Computed values

Formula; Space group; Case; Theory; Specific surface energy [J/m2]
Zr6CoGa2; P-62m; (10-10) surface, ending in Zr over Ga; r2SCAN meta-GGA; 1.76
Co3Si (10-10) surface; P63/mmc; terminated by CoSi over 2 Co; r2SCAN meta-GGA; 1.77
Cd3Er (010) surface; Cmcm; terminated by Cd over Er; r2SCAN meta-GGA; 0.95
anorpiment (As2S3); P-1; (011) surface, ending in S over S, As, As and S; r2SCAN+rVV10; 0.32